Simulation summary

formula	method	remark	BDE_298 [kJ/mol]	reaction Gibbs free energy at 298 K and 1 bar [kJ/mol]	reaction Gibbs free energy at 500 K and 1 bar [kJ/mol]	reaction Gibbs free energy at 700 K and 1 bar [kJ/mol]
the gas-phase reaction SiCl4(AsH3) → SiCl4 + AsH3	ωB97M-V//PBE0-D3(BJ)	not checked against measurements; a ligand is only loosely held	3.1	-23	-44	-67